Calculated properties

With r2SCAN, we obtain for a (170) slab of In₂CuCa (space group Cmcm) a vacuum work function of 3.28 eV.
Calculations on the (100) surface of ThSe (space group Fm-3m) with r2SCAN yield a vacuum work function of 2.38 eV.
With r2SCAN, we obtain for a (321) slab of Sn₅Cu₃Ba₂ (space group Ibam) a vacuum work function of 3.61 eV.
Calculations on the (10-16) surface of Cu2HfGa (space group P63/mmc) with PBEsol yield a vacuum work function of 4.10 eV.